First-principles data

formula; space group; method; E_form [eV per atom]
AlZnCu2F7; Imma; r²SCAN; -2.43
Bi4As2Se3; P-3m1; r2SCAN+D4; -0.23
Am2MnN3; Immm; r²SCAN; -1.11
TaMnCo4; F-43m; r²SCAN; -0.15
spinel Sc2ZnS4; -; r²SCAN; -1.85
In2GeTe; I-42d; HSE06+D3; -0.15
InRh2Si; P4/mmm; r2SCAN+rVV10; -0.68
Ta2Te; P4/nmm; r2SCAN+rVV10; -0.25